Computed values

HSE06 run on RuIrCu2Al8 (C222), Ga substituting for Al (next to 11 Al, 2 Cu, 1 Ir and 1 Ru), 1 in 24 finished: density of states within about 0.4 eV of the Fermi level = 0.310 states/eV per atom
MS-PBEl run on Fe₄Sb₄SeS₃ (P1) (remark: doubtful: it includes the strain energy of another functional's geometry) finished: energy of mixing from FeSbSe and FeSbS in the P21/c structure = 6.853 meV/atom
LDA run on MgLa₂Ga₂, (100) thin film, slab thickness of about 8 Å, indexed in the ordered cell, Ga atoms nearest the surface replaced with Al finished: density of states within about 0.2 eV of the Fermi level = 1.358 states/eV per atom
MACE-MPA-0 (machine-learned potential) run on Ba₂PdCuP₂ (P6̄m2), neutral missing Pd atom (V_{Pd}), 24-atom supercell, referenced to the pure elements finished: defect formation energy = 1.52 eV
PET-MAD-S 1.6 (machine-learned potential) run on YAuBi₂ (C2/m), neutral missing Y atom (V_{Y}), 32-atom supercell, referenced to the pure elements finished: defect formation energy = 2.19 eV
optPBE-vdW run on (112̄0)-oriented MgZn₂SSe₂ surface (P3m1), 8.0 Å thin film finished: electron affinity = 3.88 eV
PBEsol run on AuCu2Zn, (110) film, about 9 Å thick ({101} on the underlying tetragonal axes), with Ag for the outermost Au finished: work function = 4.76 eV
r2SCAN run on Si3C2Ge (Cm), (010) surface, 9.3 Å film finished: work function = 4.54 eV
MACE-MPA-0 (machine-learned potential) run on Hf₂ZrTiO₂ (C2/m) finished: shear modulus (Hill average) = 70.47 GPa, Young's modulus (Hill average) = 186.3 GPa, highest zone-centre vibration of the computed cell = 401.5 cm⁻¹, energy of mixing from HfTiO and HfZrO in the P2/m structure = 31.68 meV/atom, Poisson's ratio (Hill average) = 0.322, longitudinal speed of sound in a polycrystal = 5.231 km/s
PBEsol run on (110)-oriented hafnium digermanide surface (Cmcm), 14.7 Å thin film finished: work function = 3.41 eV
r2SCAN+SOC run on L12 PtCu₃, substitutional Li impurity at the Pt site (Li_{Pt}), 1 out of 8 finished: density of states within about 0.4 eV of the Fermi level = 0.384 states/eV per atom
r2SCAN run on (112̄0)-oriented Ti₄SnN₂O surface (P6̄m2), 7.6 Å thin film finished: work function = 3.52 eV
LDA run on (010)-oriented zinc diphosphide surface (Pna2₁), 5.1 Å thin film (remark: doubtful) finished: work function = 5.09 eV
r2SCAN run on (0001)-oriented Ir₃Cu₂ surface (R3̄m), 10.7 Å thin film finished: work function = 5.77 eV
PBEsol+DMFT run on MnRu₂As (P4/mmm), neutral missing As atom (V_{As}), calculated in a cell of 32 atoms finished: largest lasting moment of a d shell in the paramagnet = 3.465 μB, largest instantaneous moment of a d shell = 3.655 μB
mBEEF run on SnGe4 (C2/m), neutral Ge vacancy (site 4 of 4), 30-atom cell finished: density of states within about 0.4 eV of the Fermi level = 0.221 states/eV per atom
HSE06 run on (0001)-oriented YLuO₃ surface (R3̄), 9.9 Å thin film finished: ionization energy = 4.43 eV
PBEsol run on (110)-oriented half-Heusler TiIrAs surface, 10.4 Å thin film finished: computed band gap = 0.00 eV
r2SCAN run on MgBe₂P₂ (P3̄m1), neutral missing Be atom (V_{Be}), calculated in a cell of 45 atoms finished: mean outward shift of the defect site's first shell of neighbours = 0.024 Å, largest shift of a host atom = 0.100 Å
r2SCAN run on RbCdCO₃F (P6̄c2), substitutional Cs impurity at the Rb site (Cs_{Rb}), 1 out of 6 finished: substitution energy = 0.15 eV
r2SCAN+SOC run on (100)-oriented CsLi₂Sb surface (Pmmn), 9.5 Å thin film (remark: doubtful: it includes the strain energy of another functional's geometry) finished: surface energy = 0.44 J/m2
HSE06 run on (100)-oriented LaAu₂ZnGa surface (I4̄m2), 4.3 Å thin film finished: density of states within about 0.2 eV of the Fermi level = 1.047 states/eV per atom
PBEsol run on wurtz-stannite MgCu₂SiSe₄, substitutional Sn impurity at the Se site (Sn_{Se}) (site 1 of 3), doped with 12.5% tin finished: computed gap between filled and empty levels = 0.000 eV
r2SCAN+rVV10 run on MnIr3Al2 (P-3m1), Ga substituting for Al, 1 in 12 finished: density of states within about 0.4 eV of the Fermi level = 0.307 states/eV per atom, spin polarisation near the Fermi level = 59.51 %, net spin moment of the cell = 25.11 μB, largest spin moment on one atom = 3.787 μB